Relaxed structures from a DFT study of these cases:
- a Ga vacancy with added 3 H near the interface of Al2O3 on GaN(0001)
- a Ga vacancy near the interface of Al2O3 on GaN(0001)

They can include metastable forms and reference structures, such as a clean host or a free molecule. Learned potentials proposed many of the starting structures, and made any amorphous part.

A periodic cell (Al52Ga74H7N75O79), relaxed in r2SCAN:
287
Lattice="11.4785 0 0 -0.4415 11.47 0 -0.3313 -0.3754 23.6772" pbc="T T T"
N 7.863 5.507 0.035
N 0.794 10.097 0.03
N 8.741 2.468 0.104
N 2.526 4.017 0.075
N 10.954 4.796 0.121
N 6.964 8.561 0.144
N 6.541 0.182 0.22
N 0.336 1.698 0.184
N 4.75 6.272 0.165
N 1.685 7.071 0.244
N 3.907 9.373 0.185
N 10.047 7.841 0.285
N 9.155 10.897 0.28
Ga 5.162 1.494 0.664
Ga 2.159 2.206 0.693
Ga 7.356 3.749 0.671
Ga 4.312 4.477 0.749
Ga 2.546 10.636 0.738
Ga 8.3 0.743 0.842
Ga 10.474 3.021 0.764
Ga 1.225 5.254 0.801
Ga 9.577 6.014 0.803
Ga 6.557 6.758 0.77
Ga 3.481 7.579 0.813
Ga 0.343 8.365 0.828
Ga 5.673 9.837 0.818
Ga 10.967 11.347 0.791
Ga 8.686 9.089 0.88
N 5.19 1.455 2.653
N 2.114 2.218 2.661
N 10.502 2.988 2.714
N 7.398 3.742 2.67
N 4.308 4.5 2.71
N 1.229 5.277 2.741
N 6.532 6.796 2.728
N 3.438 7.569 2.747
N 2.544 10.633 2.702
N 10.955 11.387 2.733
N 8.287 0.707 2.767
N 9.616 6.029 2.751
N 0.357 8.342 2.759
N 8.726 9.098 2.799
N 5.656 9.865 2.752
Ga 3.435 0.954 3.323
Ga 0.355 1.715 3.342
Ga 5.644 3.227 3.328
Ga 6.508 0.196 3.359
Ga 8.729 2.498 3.365
Ga 2.548 3.991 3.359
Ga 10.944 4.765 3.389
Ga 7.845 5.511 3.361
Ga 4.764 6.283 3.355
Ga 1.672 7.059 3.399
Ga 10.066 7.816 3.396
Ga 6.961 8.576 3.401
Ga 3.878 9.361 3.353
Ga 0.797 10.119 3.394
Ga 9.173 10.893 3.38
N 6.516 0.19 5.309
N 3.43 0.957 5.281
N 0.348 1.715 5.298
N 8.743 2.48 5.322
N 5.648 3.234 5.29
N 2.539 3.995 5.318
N 10.946 4.764 5.342
N 7.856 5.527 5.312
N 4.762 6.296 5.308
N 1.665 7.06 5.34
N 10.074 7.824 5.339
N 6.972 8.592 5.342
N 3.881 9.357 5.301
N 0.789 10.125 5.34
N 9.173 10.889 5.324
Ga 11.38 -0.065 5.924
Ga 5.189 1.459 5.94
Ga 7.411 3.749 5.95
Ga 4.316 4.507 5.922
Ga 6.533 6.8 5.948
Ga 3.431 7.572 5.949
Ga 5.643 9.873 5.95
Ga 2.564 10.64 5.904
Ga 8.286 0.692 5.951
Ga 2.104 2.212 5.963
Ga 10.511 2.98 5.975
Ga 1.228 5.281 5.996
Ga 9.618 6.045 5.975
Ga 8.753 9.096 5.971
Ga 0.352 8.344 6.054
N 11.309 -0.018 7.88
N 8.277 0.681 7.907
N 5.168 1.453 7.89
N 2.095 2.197 7.93
N 10.521 2.956 7.94
N 7.414 3.743 7.9
N 4.314 4.508 7.867
N 9.605 6.032 7.923
N 6.54 6.811 7.893
N 3.43 7.57 7.899
N 8.768 9.092 7.922
N 5.651 9.88 7.899
N 2.65 10.651 7.854
N 1.225 5.264 7.966
N 0.358 8.346 7.96
H 1.75 10.247 8.117
H -0.016 10.667 8.152
Ga 6.504 0.206 8.549
Ga 8.737 2.459 8.537
Ga 5.637 3.236 8.499
Ga 2.569 3.986 8.539
Ga 4.766 6.296 8.485
Ga 6.991 8.607 8.51
Ga 3.905 9.333 8.535
Ga 3.422 0.951 8.588
Ga 0.354 1.689 8.635
Ga 10.908 4.763 8.573
Ga 7.849 5.534 8.555
Ga 1.644 7.107 8.571
Ga 10.125 7.818 8.58
Ga 9.143 10.876 8.574
H 0.795 9.795 9.735
N 5.629 3.248 10.427
N 4.78 6.316 10.41
N 6.993 8.66 10.445
N 6.485 0.245 10.498
N 3.395 0.912 10.538
N 8.739 2.446 10.477
N 2.602 3.961 10.505
N 7.809 5.526 10.52
N 3.857 9.368 10.473
N 9.217 10.88 10.518
N 0.345 1.622 10.627
N 10.876 4.736 10.555
N 1.696 7.019 10.576
N 10.07 7.741 10.552
N 0.803 9.972 10.744
Ga 7.39 3.714 11.047
Ga 1.227 5.205 11.001
Ga 10.472 2.925 11.139
Ga 4.377 4.553 11.066
Ga 6.51 6.864 11.069
Ga 3.485 7.577 11.085
Ga 8.779 9.098 11.09
Ga 5.641 9.916 11.056
Ga 8.276 0.666 11.175
Ga 5.148 1.518 11.166
Ga 2.123 2.205 11.209
Ga 2.571 10.605 11.23
Ga 9.528 6.009 11.27
Ga 0.322 8.164 11.319
Ga -0.534 11.275 11.32
H 8.314 0.599 12.708
O 1.099 5.022 12.839
O 6.588 7.389 12.833
O 4.792 1.932 12.94
O 7.314 3.364 12.872
O 4.771 4.775 12.912
O 3.885 7.51 12.888
O 9.081 8.971 12.926
O 5.337 9.998 12.872
O 1.831 2.444 13.047
O 10.391 2.996 13.079
O 9.034 6.133 13.136
O -0.259 10.727 13.115
O 2.564 10.842 13.104
O 0.222 7.842 13.209
Al 5.602 3.307 13.741
Al 8.146 7.677 13.662
Al 0.503 3.584 13.791
Al 5.3 8.383 13.804
Al 8.723 2.904 13.885
Al 4.033 6.067 13.914
Al 4.177 10.897 13.939
Al 0.842 6.361 13.956
Al 10.566 9.21 14.089
Al 1.132 11.153 14.318
Al 2.838 2.407 14.531
O 8.648 1.331 14.75
O -0.294 5.225 14.832
O 2.436 6.19 14.762
Al 9.337 5.737 14.915
O 6.966 8.625 14.853
O 5.529 0.478 15.015
O 4.118 3.598 14.994
O 4.258 9.424 14.972
O 5.085 6.858 15.06
O 9.642 7.629 15.107
O 0.413 0.795 15.184
O 3.035 0.755 15.23
O 6.647 2.981 15.225
O 8.971 4.018 15.184
O 0.711 9.639 15.24
O 9.438 10.251 15.23
Al 10.141 0.508 15.372
O 1.356 3.153 15.36
Al 7.02 1.18 15.593
O 7.528 5.945 15.656
Al 7.953 9.646 15.948
Al 6.5 7.322 16.126
Al 7.457 4.225 16.289
Al 4.493 0.85 16.503
Al 2.426 6.5 16.508
Al 0.621 1.983 16.639
Al -0.16 5.072 16.635
O 7.246 11.1 16.562
Al 4.341 3.969 16.724
Al 4.071 9.167 16.662
O 10.317 1.452 16.844
O 2.588 8.225 16.844
O 0.746 6.51 16.884
Al 0.976 9.105 16.893
O 9.729 5.832 16.963
Al 9.616 7.617 17.022
O 7.965 8.277 17.087
O 6.142 1.451 17.209
O 3.808 2.377 17.284
O 5.326 8.061 17.348
O 5.918 4.53 17.367
O 3.226 5.22 17.414
O 10.766 8.907 17.437
O -0.008 3.563 17.51
O 3.974 10.761 17.46
O 8.498 3.828 17.774
Al 9.551 2.466 18.031
Al 7.139 0.377 18.082
O 1.501 1.401 18.121
O 1.554 9.864 18.474
Al 9.056 5.369 18.697
O 8.486 1.197 18.763
Al 3.299 2.331 18.975
O 9.693 7.232 19.006
Al 5.069 7.685 19.063
Al 10.264 9.31 19.119
Al 1.527 -0.014 19.207
Al 5.889 4.647 19.197
O 2.131 3.686 19.349
O 8.674 10.131 19.349
O 5.9 10.803 19.254
O -0.635 11.027 19.31
Al 0.306 3.477 19.386
O 10.704 4.969 19.447
Al 2.925 5.329 19.373
O 4.645 6.019 19.418
O 3.743 8.82 19.422
Al 4.086 10.661 19.36
O 10.557 2.206 19.504
O 1.67 6.651 19.453
O 3.392 0.612 19.599
Al 9.857 0.508 19.679
O 4.806 3.28 19.67
O 7.531 5.218 19.703
Al 1.94 8.454 19.65
Al -0.199 6.675 19.816
O 6.496 8.101 19.935
Al 7.108 9.695 19.864
O 0.112 8.511 20.078
O 1.577 -0.272 21.135
O 6.73 2.094 21.338
O 0.533 3.631 21.31
O 3.041 5.147 21.3
O 3.974 10.629 21.323
O 9.319 0.636 21.411
O 3.4 2.295 21.546
O 5.803 4.781 21.529
O 2.037 8.658 21.47
Al 5.238 2.949 21.554
O 8.961 3.866 21.576
Al 7.601 5.14 21.649
O 10.784 6.326 21.556
O 7.237 9.767 21.633
Al 3.162 0.466 21.674
O 8.021 6.928 21.721
O 4.827 7.65 21.739
O 10.021 9.271 21.733
Al 0.473 9.6 21.763
Al 8.345 2.142 21.894
Al 2.232 3.653 21.865
Al 10.606 4.528 21.918
Al 6.63 8.076 21.885
Al 4.476 5.904 21.982
Al 3.663 9.011 22.009
Al 9.628 7.534 22.138
Al 8.76 10.485 22.14
H -0.019 1.302 22.84
H 6.245 -0.223 22.876
H 1.35 6.72 22.901
N 3.093 0.521 23.646
N 5.26 2.876 23.643

A periodic cell (Al52Ga74H7N75O79, charge +1, net moment 1 μB), relaxed in r2SCAN:
287
Lattice="11.4785 0 0 -0.4415 11.47 0 -0.3313 -0.3754 23.6772" pbc="T T T"
N 7.862 5.502 0.038
N 0.795 10.092 0.038
N 8.74 2.462 0.107
N 2.526 4.01 0.076
N 10.954 4.791 0.122
N 6.964 8.557 0.149
N 6.54 0.177 0.225
N 0.336 1.691 0.188
N 4.749 6.268 0.165
N 3.906 9.369 0.189
N 1.684 7.067 0.251
N 10.047 7.837 0.293
N 9.156 10.893 0.285
Ga 5.161 1.489 0.663
Ga 2.159 2.2 0.691
Ga 7.355 3.743 0.667
Ga 4.312 4.473 0.745
Ga 2.546 10.632 0.738
Ga 8.299 0.738 0.842
Ga 10.474 3.014 0.761
Ga 1.224 5.247 0.794
Ga 9.576 6.008 0.798
Ga 6.556 6.754 0.767
Ga 3.483 7.576 0.81
Ga 0.343 8.362 0.83
Ga 5.672 9.833 0.818
Ga 10.967 11.341 0.793
Ga 8.684 9.087 0.879
N 5.187 1.449 2.656
N 2.112 2.21 2.665
N 10.5 2.98 2.715
N 7.395 3.735 2.67
N 4.307 4.495 2.71
N 1.227 5.269 2.74
N 6.53 6.792 2.729
N 2.541 10.628 2.711
N 10.953 11.381 2.743
N 8.285 0.699 2.772
N 9.611 6.02 2.751
N 3.437 7.566 2.751
N 0.355 8.336 2.772
N 8.722 9.095 2.804
N 5.651 9.861 2.758
Ga 3.434 0.948 3.324
Ga 0.354 1.711 3.342
Ga 5.641 3.222 3.322
Ga 6.505 0.192 3.356
Ga 8.725 2.492 3.359
Ga 2.549 3.983 3.35
Ga 10.941 4.756 3.377
Ga 7.839 5.503 3.352
Ga 4.763 6.277 3.35
Ga 1.676 7.046 3.383
Ga 10.055 7.806 3.378
Ga 6.956 8.572 3.397
Ga 3.874 9.358 3.355
Ga 0.796 10.118 3.391
Ga 9.171 10.889 3.381
N 6.512 0.186 5.311
N 3.425 0.948 5.289
N 0.346 1.707 5.306
N 8.738 2.475 5.321
N 5.642 3.23 5.288
N 2.539 3.987 5.316
N 10.941 4.756 5.336
N 7.847 5.52 5.308
N 4.757 6.294 5.309
N 1.665 7.044 5.339
N 10.061 7.811 5.335
N 6.968 8.59 5.345
N 3.872 9.355 5.313
N 9.175 10.885 5.335
N 0.784 10.113 5.362
Ga 11.377 -0.067 5.933
Ga 8.279 0.689 5.948
Ga 5.187 1.457 5.937
Ga 7.404 3.742 5.942
Ga 4.314 4.503 5.918
Ga 6.529 6.797 5.942
Ga 3.433 7.568 5.943
Ga 0.343 8.318 5.948
Ga 5.639 9.872 5.948
Ga 2.561 10.639 5.916
Ga 2.103 2.207 5.961
Ga 10.502 2.974 5.967
Ga 1.224 5.259 5.979
Ga 9.605 6.025 5.956
Ga 8.745 9.094 5.962
N 11.299 0.011 7.9
N 8.273 0.68 7.906
N 5.176 1.463 7.889
N 2.094 2.199 7.932
N 10.506 2.97 7.933
N 7.41 3.742 7.894
N 4.31 4.514 7.866
N 9.595 6.016 7.911
N 6.54 6.814 7.891
N 3.423 7.575 7.901
N 0.318 8.197 7.92
N 8.77 9.092 7.921
N 5.643 9.882 7.902
N 2.662 10.672 7.877
N 1.215 5.25 7.957
H 0.526 9.103 8.327
H 1.76 10.399 8.251
H 0.038 10.815 8.285
Ga 8.728 2.459 8.537
Ga 5.637 3.243 8.499
Ga 2.575 3.979 8.541
Ga 4.773 6.296 8.487
Ga 6.979 8.611 8.511
Ga 6.5 0.21 8.552
Ga 3.443 0.981 8.601
Ga 0.344 1.735 8.635
Ga 10.896 4.757 8.58
Ga 7.834 5.522 8.555
Ga 1.706 7.013 8.597
Ga 10.017 7.762 8.607
Ga 3.906 9.337 8.553
Ga 9.129 10.882 8.58
N 5.627 3.254 10.424
N 4.779 6.322 10.409
N 6.994 8.663 10.443
N 6.477 0.249 10.5
N 3.393 0.92 10.546
N 8.733 2.45 10.475
N 2.601 3.968 10.504
N 7.81 5.528 10.517
N 3.85 9.372 10.485
N 9.201 10.885 10.518
N 0.341 1.65 10.62
N 10.872 4.745 10.555
N 1.697 7.019 10.571
N 10.064 7.742 10.55
N 0.796 9.992 10.902
Ga 1.223 5.199 11.017
Ga 10.459 2.939 11.149
Ga 7.385 3.718 11.051
Ga 4.378 4.557 11.072
Ga 6.511 6.865 11.071
Ga 3.491 7.581 11.103
Ga 8.774 9.105 11.106
Ga 5.644 9.918 11.061
Ga 8.262 0.677 11.18
Ga 5.147 1.528 11.176
Ga 2.125 2.213 11.22
Ga -0.119 -0.148 11.285
Ga 9.523 6.005 11.288
Ga 0.32 8.165 11.32
Ga 2.583 10.619 11.263
H 8.314 0.597 12.711
O 1.1 5.016 12.845
O 6.602 7.38 12.831
O 4.788 1.952 12.941
O 7.314 3.368 12.872
O 4.777 4.782 12.909
O 3.891 7.505 12.897
O 9.097 8.958 12.926
O 5.364 9.98 12.876
O 1.831 2.444 13.051
O 10.384 2.997 13.078
O 9.043 6.124 13.143
O -0.207 10.704 13.064
O 2.605 10.854 13.133
O 0.224 7.82 13.206
Al 5.603 3.316 13.748
Al 8.156 7.668 13.672
Al 0.496 3.579 13.802
Al 5.319 8.363 13.815
Al 8.716 2.904 13.892
Al 4.036 6.058 13.926
Al 4.217 10.868 13.949
Al 0.845 6.349 13.972
Al 10.581 9.175 14.106
Al 1.166 11.163 14.336
Al 2.84 2.414 14.539
O 8.64 1.327 14.745
O -0.29 5.208 14.836
O 2.442 6.184 14.768
Al 9.344 5.729 14.931
O 6.981 8.614 14.852
O 5.518 0.486 15.015
O 4.118 3.613 14.996
O 4.287 9.409 14.983
O 0.393 0.792 15.137
O 5.1 6.848 15.06
O 9.659 7.626 15.107
O 6.648 2.982 15.226
O 8.975 4.01 15.191
O 0.712 9.639 15.232
O 9.446 10.249 15.207
O 3.01 0.769 15.258
Al 10.128 0.508 15.373
O 1.355 3.148 15.363
Al 7.015 1.179 15.597
O 7.539 5.942 15.654
Al 7.965 9.641 15.945
Al 6.511 7.316 16.136
Al 7.46 4.222 16.297
Al 4.487 0.85 16.513
Al 2.429 6.501 16.514
Al 0.625 1.974 16.633
Al -0.151 5.066 16.643
O 7.254 11.096 16.554
Al 4.344 3.974 16.73
Al 4.081 9.161 16.674
O 10.325 1.447 16.839
O 2.592 8.227 16.836
O 0.744 6.516 16.87
Al 0.98 9.102 16.893
O 9.735 5.824 16.959
Al 9.626 7.61 17.036
O 7.974 8.273 17.084
O 6.145 1.443 17.21
O 3.816 2.382 17.289
O 5.923 4.535 17.37
O 3.226 5.221 17.42
O 5.333 8.05 17.354
O 10.768 8.912 17.433
O -0.004 3.555 17.513
O 3.977 10.758 17.462
O 8.503 3.822 17.778
Al 9.56 2.462 18.031
Al 7.146 0.37 18.081
O 1.505 1.385 18.103
O 1.556 9.857 18.474
Al 9.061 5.361 18.701
O 8.494 1.19 18.758
Al 3.313 2.331 18.983
O 9.699 7.225 18.998
Al 5.072 7.68 19.071
Al 10.271 9.314 19.118
Al 1.531 -0.016 19.203
Al 5.894 4.645 19.203
O 5.905 10.797 19.253
O -0.631 11.027 19.312
Al 0.31 3.472 19.39
O 2.135 3.678 19.354
O 10.709 4.965 19.448
Al 2.925 5.326 19.378
O 4.646 6.015 19.427
O 1.669 6.648 19.45
O 3.745 8.816 19.422
O 8.679 10.126 19.354
Al 4.091 10.658 19.364
O 10.563 2.201 19.505
O 3.394 0.61 19.599
Al 9.861 0.506 19.683
O 4.814 3.276 19.673
O 7.536 5.215 19.707
Al 1.941 8.451 19.653
Al -0.197 6.672 19.82
O 6.501 8.098 19.94
Al 7.112 9.692 19.869
O 0.111 8.508 20.08
O 1.58 -0.277 21.137
O 6.73 2.085 21.344
O 0.534 3.626 21.313
O 3.04 5.144 21.303
O 3.977 10.626 21.325
O 9.323 0.633 21.415
O 3.404 2.291 21.549
O 5.806 4.776 21.532
O 2.038 8.652 21.473
Al 5.241 2.944 21.555
O 8.961 3.861 21.579
Al 7.603 5.137 21.649
O 10.784 6.322 21.559
O 7.24 9.763 21.639
Al 3.163 0.462 21.674
O 8.023 6.925 21.728
O 4.829 7.648 21.743
O 10.026 9.268 21.743
Al 0.474 9.597 21.764
Al 8.347 2.137 21.894
Al 2.233 3.648 21.863
Al 10.606 4.523 21.916
Al 6.632 8.073 21.887
Al 4.477 5.901 21.978
Al 3.663 9.008 22.01
Al 9.63 7.531 22.143
Al 8.763 10.482 22.143
H -0.019 1.293 22.844
H 6.244 -0.228 22.881
H 1.348 6.72 22.908
N 3.092 0.515 23.65
N 5.26 2.87 23.647

A periodic cell (Al52Ga74H7N75O79, charge +1, net moment 1 μB), relaxed in r2SCAN:
287
Lattice="11.4785 0 0 -0.4415 11.47 0 -0.3313 -0.3754 23.6772" pbc="T T T"
N 7.859 5.505 0.035
N 0.794 10.095 0.035
N 8.738 2.467 0.104
N 2.525 4.014 0.07
N 10.951 4.794 0.118
N 6.962 8.559 0.146
N 6.539 0.18 0.221
N 0.334 1.696 0.184
N 4.749 6.27 0.164
N 1.683 7.069 0.247
N 3.905 9.371 0.185
N 10.044 7.839 0.29
N 9.154 10.897 0.282
Ga 5.161 1.492 0.659
Ga 2.158 2.204 0.685
Ga 7.353 3.746 0.665
Ga 4.311 4.474 0.741
Ga 2.545 10.634 0.733
Ga 8.297 0.742 0.838
Ga 10.472 3.018 0.757
Ga 1.223 5.249 0.789
Ga 9.574 6.01 0.794
Ga 6.555 6.756 0.764
Ga 3.482 7.578 0.805
Ga 0.342 8.364 0.823
Ga 5.671 9.836 0.813
Ga 10.965 11.345 0.787
Ga 8.682 9.09 0.873
N 5.188 1.453 2.653
N 2.112 2.214 2.66
N 10.5 2.984 2.712
N 7.396 3.739 2.67
N 4.307 4.497 2.708
N 1.227 5.271 2.736
N 9.612 6.022 2.748
N 6.531 6.794 2.728
N 3.44 7.567 2.744
N 2.543 10.631 2.706
N 10.953 11.385 2.737
N 8.285 0.704 2.768
N 0.355 8.338 2.765
N 8.722 9.098 2.798
N 5.654 9.864 2.752
Ga 3.435 0.953 3.316
Ga 0.354 1.715 3.335
Ga 5.642 3.225 3.32
Ga 2.549 3.986 3.348
Ga 4.765 6.279 3.347
Ga 3.878 9.359 3.346
Ga 6.506 0.195 3.353
Ga 8.726 2.495 3.358
Ga 10.942 4.759 3.376
Ga 7.84 5.506 3.351
Ga 1.678 7.048 3.373
Ga 10.054 7.81 3.369
Ga 6.957 8.574 3.393
Ga 0.796 10.121 3.379
Ga 9.17 10.892 3.373
N 6.515 0.189 5.308
N 3.428 0.955 5.281
N 0.348 1.711 5.299
N 8.742 2.478 5.321
N 5.646 3.233 5.287
N 2.54 3.991 5.315
N 10.945 4.76 5.337
N 7.852 5.524 5.308
N 4.761 6.295 5.307
N 1.671 7.047 5.328
N 10.06 7.816 5.326
N 6.97 8.591 5.341
N 3.879 9.354 5.302
N 0.788 10.121 5.349
N 9.172 10.886 5.325
Ga 11.373 -0.062 5.919
Ga 8.282 0.691 5.947
Ga 5.189 1.459 5.934
Ga 7.408 3.745 5.942
Ga 4.317 4.505 5.916
Ga 6.532 6.799 5.941
Ga 3.438 7.57 5.938
Ga 0.347 8.328 5.93
Ga 5.643 9.874 5.943
Ga 2.572 10.642 5.896
Ga 2.104 2.209 5.958
Ga 10.507 2.976 5.968
Ga 1.227 5.267 5.977
Ga 9.611 6.032 5.956
Ga 8.746 9.097 5.96
N 11.305 -0.012 7.883
N 8.279 0.681 7.905
N 5.172 1.457 7.886
N 2.092 2.2 7.929
N 10.518 2.959 7.937
N 7.417 3.744 7.896
N 4.314 4.512 7.865
N 9.605 6.022 7.915
N 6.544 6.816 7.89
N 3.435 7.575 7.897
N 0.302 8.12 7.872
N 8.767 9.096 7.92
N 5.647 9.885 7.896
N 2.655 10.658 7.853
N 1.218 5.261 7.957
H 1.741 10.332 8.147
H 0.02 10.73 8.196
Ga 8.735 2.459 8.539
Ga 5.639 3.239 8.499
Ga 2.58 3.979 8.543
Ga 4.779 6.294 8.488
Ga 6.979 8.613 8.514
Ga 3.911 9.339 8.544
Ga 6.505 0.21 8.55
Ga 3.435 0.967 8.592
Ga 0.352 1.706 8.642
Ga 10.903 4.754 8.583
Ga 7.836 5.527 8.559
Ga 1.72 7.036 8.608
Ga 10.023 7.786 8.617
Ga 9.136 10.883 8.585
H 0.821 9.844 9.739
N 5.631 3.251 10.423
N 4.783 6.319 10.41
N 6.993 8.665 10.446
N 6.486 0.248 10.497
N 3.395 0.915 10.537
N 8.74 2.448 10.476
N 2.603 3.965 10.503
N 7.812 5.529 10.52
N 3.856 9.371 10.475
N 9.219 10.882 10.524
N 0.346 1.625 10.628
N 10.876 4.74 10.557
N 1.701 7.02 10.577
N 10.065 7.746 10.557
N 0.804 9.973 10.749
Ga 1.227 5.198 11.018
Ga 7.39 3.714 11.051
Ga 4.382 4.554 11.072
Ga 6.513 6.867 11.079
Ga 3.498 7.582 11.1
Ga 8.77 9.109 11.112
Ga 5.642 9.923 11.067
Ga 8.273 0.672 11.182
Ga 5.152 1.522 11.17
Ga 2.126 2.207 11.216
Ga 10.47 2.926 11.152
Ga 2.581 10.612 11.244
Ga 9.526 6.004 11.291
Ga 0.321 8.163 11.332
Ga -0.538 11.285 11.337
H 8.314 0.593 12.713
O 1.101 5.026 12.845
O 6.595 7.396 12.836
O 4.787 1.938 12.937
O 7.315 3.362 12.869
O 4.781 4.781 12.91
O 3.891 7.513 12.894
O 9.086 8.968 12.932
O 5.332 10.005 12.876
O 1.831 2.446 13.046
O 10.39 3 13.081
O 9.039 6.132 13.141
O -0.252 10.723 13.114
O 2.563 10.836 13.105
O 0.227 7.836 13.203
Al 5.603 3.307 13.747
Al 8.15 7.677 13.68
Al 0.503 3.587 13.803
Al 5.305 8.391 13.817
Al 8.719 2.905 13.894
Al 4.043 6.067 13.92
Al 0.848 6.361 13.972
Al 4.173 10.904 13.953
Al 10.568 9.21 14.108
Al 1.135 11.149 14.332
Al 2.842 2.403 14.53
O 8.652 1.33 14.748
O -0.287 5.217 14.836
O 2.447 6.189 14.762
Al 9.343 5.737 14.928
O 6.969 8.632 14.857
O 5.536 0.487 15.015
O 4.122 3.598 14.99
O 4.263 9.43 14.979
O 5.092 6.864 15.062
O 9.645 7.632 15.106
O 3.046 0.744 15.218
O 0.418 0.788 15.197
O 6.656 2.983 15.221
O 8.972 4.021 15.187
O 0.706 9.624 15.237
O 9.439 10.256 15.233
Al 10.143 0.514 15.384
O 1.366 3.146 15.357
Al 7.026 1.182 15.598
O 7.533 5.952 15.653
Al 7.954 9.652 15.955
Al 6.504 7.326 16.135
Al 7.455 4.231 16.29
Al 4.501 0.853 16.507
Al 2.437 6.51 16.506
Al 0.625 1.995 16.648
Al -0.146 5.092 16.645
O 7.249 11.106 16.568
Al 4.336 3.971 16.724
Al 4.079 9.175 16.67
O 10.318 1.481 16.84
O 0.745 6.553 16.847
O 2.602 8.23 16.844
Al 0.973 9.079 16.892
O 9.736 5.835 16.961
Al 9.614 7.619 17.033
O 7.964 8.279 17.089
O 6.146 1.459 17.211
O 3.805 2.377 17.277
O 5.914 4.536 17.361
O 3.216 5.219 17.413
O 5.33 8.064 17.353
O 10.759 8.913 17.437
O 0.028 3.586 17.513
O 3.98 10.768 17.465
O 8.496 3.835 17.774
Al 9.533 2.466 18.039
Al 7.134 0.38 18.088
O 1.508 1.407 18.127
O 1.55 9.857 18.471
Al 9.055 5.372 18.701
O 8.483 1.195 18.769
Al 3.291 2.327 18.969
O 9.69 7.229 19.004
Al 5.069 7.686 19.068
Al 10.268 9.321 19.118
Al 1.531 -0.017 19.204
Al 5.886 4.646 19.193
O 5.901 10.803 19.259
O -0.633 11.035 19.307
Al 0.308 3.48 19.386
O 2.134 3.686 19.362
Al 2.921 5.331 19.375
O 4.641 6.019 19.417
O 1.661 6.651 19.442
O 3.743 8.821 19.427
O 8.678 10.134 19.358
Al 4.089 10.661 19.367
O 10.554 2.213 19.499
O 10.701 4.971 19.452
O 3.391 0.61 19.602
Al 9.859 0.513 19.683
O 4.805 3.278 19.664
O 7.527 5.219 19.703
Al 1.938 8.454 19.65
Al -0.204 6.678 19.822
O 6.497 8.101 19.938
Al 7.11 9.695 19.867
O 0.107 8.514 20.081
O 1.577 -0.276 21.137
O 6.727 2.089 21.339
O 0.529 3.628 21.311
O 3.036 5.153 21.301
O 3.975 10.629 21.327
O 9.323 0.639 21.415
O 3.402 2.294 21.549
Al 5.235 2.946 21.545
O 5.8 4.777 21.529
O 2.034 8.652 21.472
O 8.956 3.865 21.576
Al 7.596 5.139 21.643
O 10.783 6.328 21.561
O 7.237 9.766 21.638
Al 3.161 0.465 21.671
O 8.019 6.926 21.725
O 4.827 7.649 21.741
O 10.023 9.271 21.743
Al 0.472 9.597 21.762
Al 8.342 2.141 21.892
Al 2.231 3.652 21.854
Al 10.602 4.527 21.91
Al 6.629 8.075 21.883
Al 4.474 5.903 21.978
Al 3.661 9.009 22.006
Al 9.625 7.534 22.14
Al 8.761 10.486 22.139
H -0.021 1.298 22.84
H 6.243 -0.224 22.877
H 1.347 6.721 22.903
N 3.091 0.519 23.647
N 5.259 2.873 23.645
